First-principles data

Crystal	Symmetry	Functional	Remark	Magnetic moment per atom [μB/atom]
hexagonal AlNb$_3$C$_2$	P6$_3$/mmc	DFT-r2SCAN	-	0.00
tetragonal Pd$_2$Ir$_{13}$Nb$_5$	P4/mmm	DFT-r2SCAN	-	0.00
La4Co3O10	Fmm2	r2SCAN+U	the magnetic order is undecided	0.41
RbCd2P3	Imm2	DFT-r2SCAN	-	0.00
orthorhombic ordered Ba$_{0.5}$Ca$_{0.5}$Cl$_2$	P2$_1$2$_1$2$_1$	r2SCAN+rVV10	-	0.00
tetragonal Co$_8$Fe$_4$Y	I4/mmm	DFT-r2SCAN	-	1.89
Cs2KFeF6	P4/mmm	r2SCAN+U	-	0.00
tetragonal TlKSe$_2$	I4/mcm	DFT-PBE	-	0.00
rhombohedral ordered K0.5Li0.5GaH4	No. 148	DFT-r2SCAN	-	0.00
rhombohedral NbLi$_4$Se$_2$Cl$_3$	R3m	vdW-DF-cx	-	0.00
Ti2Ni5Pt	C2/m	DFT-r2SCAN	-	0.00
Ca6Pt3Sn	P63mc	DFT-PBE	-	0.00
Ca2TaMoO6	P21/m	r2SCAN+U	-	0.00
Ho5Tl3	Cmmm	DFT-r2SCAN	4f moments left out	0.00
monoclinic SrSiN$_2$	P2$_1$/c	DFT-PBE	-	0.00
orthorhombic Ir$_3$ThSi$_2$	Imma	DFT-r2SCAN	-	0.05